At the DFT-HSE06 level, sulfur substituting for phosphorus (S(P)) in Al5PSb4 (Cm) (1/5 substitution) shows a calculated largest gap near EF of 1.062 eV and a calculated highest occupied to lowest unoccupied eigenvalue gap of 0.000 eV.
At the DFT-HSE06 level, michenerite (PdBiTe) shows a calculated bandgap of 0.0 eV. Experiment gives it a band gap of 0 eV (cobaltite type, a metal, no gap).
According to DFT-r2SCAN, calcium substituting for yttrium (Ca(Y)) in hexagonal YSi2 (1/8 substitution) has a near-Fermi-level density of states (DOS, window half-width ≈ 0.4 eV) of 0.505 states/eV per atom.
According to DFT-r2SCAN, gold substituting for palladium (Au(Pd)) (site 2 of 4) in V2Pd9Ni (P4/mmm) (1/36 substitution) has a near-Fermi-level density of states (DOS, window half-width ≈ 0.4 eV) of 0.952 states/eV per atom, a spin polarization P close to the Fermi level of 21.34 %, a total spin magnetic moment of the cell of 17.13 Bohr magnetons and a highest spin moment of any atom of 1.609 Bohr magnetons.